Computed values

KInS [P21/m] (+2% biaxial strain in the (001) plane) was studied in r2SCAN (remark: without LO-TO splitting), where its maximum zone-center phonon frequency (no LO-TO splitting) equals 221 cm-1.